TiZr₂HfN₄ (P2/m), Mo(Zr) (site 2 of 2), 1/8 substitution
functional: DFT-r2SCAN
N(E) within ~0.4 eV of EF: 0.345 states/eV per atom

ZnCuNiTi (P4mm), Fe(Ni), Fe doping level: 25%
functional: DFT-PBEsol
N(E) within ~0.4 eV of EF: 0.730 states/eV per atom

hexagonal Pd2Ge (P-62m)
functional: DFT-PBEsol
N(E) within ~0.4 eV of EF: 0.222 states/eV per atom

Al₅Cu₂PtCo₂ (P4mm), neutral Va(Co) (site 2 of 2), periodic cell with 40 atoms
functional: DFT-PBEsol
N(E) within ~0.4 eV of EF: 0.386 states/eV per atom
spin polarization near EF: 0.66 %
total magnetic moment per cell: 2.662 Bohr magnetons
largest local magnetic moment (spin contribution): 0.477 Bohr magnetons

NaTl-type CdLi (Fd3̄m), Hg(Cd), Hg doping level: 12.5%
functional: DFT-PBEsol
N(E) within ~0.4 eV of EF: 0.296 states/eV per atom

In₅CuNi₆ (Pmm2), Pb(In) (site 5 of 5), Pb doping level: 20%
functional: rSCAN
N(E) within ~0.4 eV of EF: 0.465 states/eV per atom

CsCl-type cobalt aluminide
functional: DFT-PBE
N(E) within ~0.4 eV of EF: 0.446 states/eV per atom

IrO₂ (iridium dioxide) (P4₂/mnm), Ga(Ir), 1/8 substitution
functional: r²SCAN+rVV10
N(E) within ~0.4 eV of EF: 0.451 states/eV per atom

K2Mg3Ga3 (R3m), neutral Mg-on-Ga antisite (next to 4 Ga and 4 K), 32-atom cell
functional: DFT-r2SCAN
N(E) within ~0.4 eV of EF: 0.262 states/eV per atom

NiPtCoFe (R3m)
functional: DFT-r2SCAN
N(E) within ~0.4 eV of EF: 0.958 states/eV per atom
spin polarization near EF: -70.25 %
largest local magnetic moment (spin contribution): 3.042 Bohr magnetons

Ag₃Au (P6̄m2), Pt(Au), Pt doping level: 11.1%
functional: WC
N(E) within ~0.4 eV of EF: 0.306 states/eV per atom

SnCaLi (P6̄m2), Cd(Li) (3-fold site), 1/12 substitution
functional: DFT-r2SCAN
remark: doubtful
N(E) within ~0.4 eV of EF: 0.307 states/eV per atom

TiWS2Se2, sheet
functional: GFN1-xTB (tight binding)
N(E) within ~0.4 eV of EF: 0.580 states/eV per atom

Tl6Sb5Bi (P-4m2)
functional: DFT-PBE
N(E) within ~0.4 eV of EF: 0.206 states/eV per atom

Hf2TiVO8 (P2/m)
functional: DFT-r2SCAN
remark: doubtful
N(E) within ~0.4 eV of EF: 0.067 states/eV per atom
spin polarization near EF: 99.74 %

Co₄NbTi (F4̄3m)
functional: DFT-PBEsol
N(E) within ~0.4 eV of EF: 1.445 states/eV per atom
spin polarization near EF: -5.89 %
largest local magnetic moment (spin contribution): 0.254 Bohr magnetons

NbTaCN (Pm), neutral Va(Nb) (site 1 of 3), periodic cell with 24 atoms
functional: DFT-PBEsol
N(E) within ~0.4 eV of EF: 0.337 states/eV per atom

Hg (elemental mercury) (P6/mmm), neutral Va(Hg) (14-fold site), periodic cell with 27 atoms
functional: DFT (LDA)
N(E) within ~0.4 eV of EF: 0.250 states/eV per atom

GeSi₃C₃Sn (P3m1), Ga(Ge), 1/4 substitution
functional: DFT (LDA)
remark: doubtful
N(E) within ~0.4 eV of EF: 0.138 states/eV per atom

SnSi₃C₂Ge₂ (Pmm2), biaxially strained by +3% in the ordered crystal's own (001) plane
functional: DFT (LDA)
N(E) within ~0.4 eV of EF: 0.234 states/eV per atom

Al₂Zn (Immm), Ge(Al), 1/18 substitution
functional: DFT-PBEsol
N(E) within ~0.4 eV of EF: 0.340 states/eV per atom

delafossite CoPtO₂
functional: DFT-PBE
N(E) within ~0.4 eV of EF: 0.276 states/eV per atom

TiMoS2Se2 (P3m1), neutral Se-on-S antisite (next to 3 Mo), 24-atom cell
functional: DFT (LDA)
N(E) within ~0.4 eV of EF: 0.319 states/eV per atom

IrTaO₄ (Pmn2₁), Sb(Ta), Sb doping level: 12.5%
functional: DFT-PBEsol
N(E) within ~0.4 eV of EF: 0.306 states/eV per atom

Co (cobalt) (Fm3̄m), neutral Hᵢ, periodic cell with 27 atoms
functional: DFT-PBEsol
N(E) within ~0.4 eV of EF: 1.137 states/eV per atom
spin polarization near EF: -48.62 %
total magnetic moment per cell: 41.65 Bohr magnetons
largest local magnetic moment (spin contribution): 1.627 Bohr magnetons

Sn₂Hf₃Ca₃C₂ (P4̄m2), Ta(Hf) (site 1 of 2), Ta doping level: 16.7%
functional: DFT (LDA)
N(E) within ~0.4 eV of EF: 0.473 states/eV per atom

Mo₃TiC₂N₂ (P3̄m1), P(C), P doping level: 25%
functional: revTPSS
N(E) within ~0.4 eV of EF: 0.360 states/eV per atom

ReSnS₄ (P6̄m2), Cl(S) (next to 3 Re), 1/16 substitution
functional: PBE+D3(BJ)
N(E) within ~0.4 eV of EF: 0.466 states/eV per atom

MoSiC₂ (P3m1), Nb(Mo), Nb doping level: 25%
functional: DFT-r2SCAN
N(E) within ~0.4 eV of EF: 0.287 states/eV per atom

HgBa2CuO4 (P4/mmm), Ag substituting for Cu, 1 in 4
functional: DFT (LDA)
N(E) within ~0.4 eV of EF: 0.113 states/eV per atom

Ag (Fm-3m), Si substituting for Ag, 1 in 27
functional: SCC-DFTB (tight binding)
N(E) within ~0.4 eV of EF: 0.315 states/eV per atom

L12 trinickel silicide, neutral Hᵢ, periodic cell with 32 atoms
functional: DFT-PBE
N(E) within ~0.4 eV of EF: 0.484 states/eV per atom